DFT results

crystal	system	method	remark	result
elementary step Zn(C₂H₅)₂* → Zn(C₂H₅)* + C₂H₅* on Rh(111) in the presence of 5.0 preadsorbed C₂H₅ per nm²	1.01 nm² cell	optB88-vdW//rev-vdW-DF2	the same calculation in rev-vdW-DF2 missed its lab check on clean surfaces' barriers; an adsorbed state may be short-lived; only a state on top of the layer, and a chemisorbed one may have been missed; the saddle has no imaginary mode on a rigid slab; getting through the layer probably has a higher barrier; the saddle is mainly another motion than the bond's breaking	forward activation barrier from the adsorbed reactant 0.32 eV
loss of one O atom from adsorbed N₂O to the Ir(111) surface, leaving N₂* and O*, at a PF₃ precoverage of 2.9 per nm²	1.03 nm² cell	optB88-vdW//rev-vdW-DF2	the same calculation in rev-vdW-DF2 missed its lab check on clean surfaces' barriers	forward activation barrier from the adsorbed reactant 0.09 eV; activation energy of the reverse reaction from the separately adsorbed products 2.29 eV; apparent activation energy relative to the gas-phase reactant -0.62 eV; change in transition-state energy from the clean surface, with both energies relative to the gas -0.04 eV
the reaction RuOF4* → RuF4* + O* on Ru(0001) precovered with 4.9 C2H5 per nm²	1.02 nm² cell	r²SCAN+rVV10//rev-vdW-DF2	the same calculation in rev-vdW-DF2 missed its lab check on clean surfaces' barriers; the layer has a lower arrangement that the search missed; the saddle has no imaginary mode on a rigid slab; the search may have missed a lower arrangement of the layer	forward activation barrier from the adsorbed reactant 0.24 eV; change in transition-state energy from the clean surface, with both energies relative to the gas 0.02 eV